First-principles data

Crystal, Symmetry, System, Theory, Remark, Result, experimental value
orthorhombic Al6P2AsSb3, #25, -, r²SCAN, -, lattice parameter a 4.144 Å; b 4.146 Å; c-axis lattice parameter 17.54 Å, -
orthorhombic FeLi2Cl4, #65, "neutral Fe-on-Li antisite defect, 28-atom supercell, referenced to the pure elements", GGA-PBE, doubtful: it includes the strain energy of another functional's geometry, defect formation energy 3.38 eV, -
CuPt-ordered In0.5Ga0.5Sb, -, "(11-20) slab, 6.7 Å thick film", LDA, doubtful: it includes the strain energy of another functional's geometry, γ_surf 0.57 J/m^2, -
cubic EuO, #225, "(110) slab, 7.0 Å thick film", r²SCAN, -, magnetic moment 3.50 μB/atom, -
rhombohedral MnO, #166, "neutral vacant Mn site, 28 atoms per supercell", GGA-PBE, -, average displacement of first-nearest-neighbor atoms away from the defect site 0.258 Å; maximum atomic displacement in the host lattice 0.276 Å, -
zinc-blende AlAs, -, -, LAK, -, calculated energy gap 2.19 eV, band gap = 2.16 eV (approximate)
SiGe2C, P-4m2, "In substituting for Si, 1 in 8", rSCAN, doubtful: it includes the strain energy of another functional's geometry, ΔE_sub 1.76 eV, -
trigonal Zr2HfCN2, #164, "neutral Hf-on-Zr antisite defect, 24-atom supercell, referenced to the pure elements", SevenNet-l3i5 (machine-learned potential), -, defect formation energy -0.17 eV, -
orthorhombic CrGe2SeS2, #71, -, GGA-PBEsol, -, magnetic moment 0.67 μB/atom, -
trigonal Al2CS, #156, "(11-20) slab, 5.2 Å thick film", GGA-PBE, -, γ_surf 1.22 J/m^2, -
trigonal VTaC, #156, "O atom occupying a C lattice site, 1 out of 9", r²SCAN, doubtful: it includes the strain energy of another functional's geometry, ΔE_sub -1.99 eV, -
HfZrSe4, C2/m, "sheet, 2 layers", rSCAN, -, electron affinity χ 5.23 eV, -
InNbO4, P2/c, -, r²SCAN, -, ΔH_f -2.56 eV per atom, -
hexagonal ZnPbSSe, #186, "(10-10) slab, 3.4 Å thick film", GGA-PBE, -, ionization energy 5.25 eV, -
In2Ga2Se3Te, P3m1, "Sb substituting for Te, 1 in 4", PBE+D4, doubtful: it includes the strain energy of another functional's geometry, ΔE_sub 0.96 eV, -
rhombohedral ordered AlP0.75As0.25, #160, "(11-20) slab, 9.8 Å thick film", GGA-PBE, -, γ_surf 0.83 J/m^2, -
ZrGe, Fm-3m, -, LDA, -, electronic density of states near the Fermi level (within about 0.2 eV) 0.251 states/eV per atom; ⟨v_F⟩ 4.688 10⁵ m/s, -
cubic TiCaO3, -, "neutral Ti-on-Ca antisite defect, 40 atoms per supercell", PBE0+D3(BJ), -, calculated HOMO-LUMO energy gap ΔE_HL 2.099 eV; largest local magnetic moment (spin contribution) 1.680 μ_B, -
Pb2SSe, R-3m, "(11-20) surface, 8.6 Å film", LAK, -, electron affinity χ 3.20 eV, -
monoclinic ZrHf2Se6, #12, "sheet, 1 monolayer", PBE+D3(BJ), -, ionization energy 5.48 eV, -
Sr2Ca2Sb2O, Imm2, "neutral Sr vacancy (10-fold site), 35-atom cell", GGA-PBEsol, -, average displacement of first-nearest-neighbor atoms away from the defect site 0.017 Å; maximum atomic displacement in the host lattice 0.143 Å, -
trigonal ordered Ge0.75Si0.25, #156, "neutral vacant Ge site (site 5 of 6), supercell of 32 atoms, under germanium-rich conditions", r²SCAN, doubtful: it includes the strain energy of another functional's geometry, defect formation energy 2.89 eV, -
monoclinic Ta2ScYO8, #3, -, GGA-PBEsol, -, bulk modulus K 133 GPa, -
LaMg2Al3, P6/mmm, "Au substituting for Mg, 1 in 12", PET-OMat-S (machine-learned potential), -, ΔE_sub -1.36 eV, -
tetragonal Zr2N, #136, "Hf atom occupying a Zr lattice site, 1 out of 16", r²SCAN, -, electronic density of states near the Fermi level (within about 0.4 eV) 0.449 states/eV per atom, -
monoclinic SnSSe, #12, -, MACE-MPA-0+D3(BJ) (machine-learned potential), -, average volume per atom 23.8 A^3/atom, -
HfZr3C4, Pm-3m, "Ti substituting for Zr, 1 in 12", GGA-PBEsol, -, electronic density of states near the Fermi level (within about 0.4 eV) 0.155 states/eV per atom, -
trigonal Al5GaSb6, #156, "neutral Al self-interstitial, 48-atom supercell, referenced to the pure elements", GGA-PBEsol, doubtful: it includes the strain energy of another functional's geometry, defect formation energy 1.66 eV, -
beta-tin Si, I41/amd, -, SCAN, -, electronic density of states near the Fermi level (within about 0.4 eV) 0.379 states/eV per atom, -
orthorhombic ordered Mg0.5Zn0.5O, #38, "neutral O self-interstitial, biaxial ε_∥ = -0.5% on (10-10), 32 atoms/cell", GGA-PBEsol, -, maximum atomic displacement in the host lattice 0.784 Å, -
orthorhombic MoTa2, #69, "(001) slab, 20.4 Å thick film", SCAN, -, electronic density of states near the Fermi level (within about 0.2 eV) 0.916 states/eV per atom, -
cubic CoAl3, #221, -, EAM (force field), -, average volume per atom 14.4 A^3/atom, -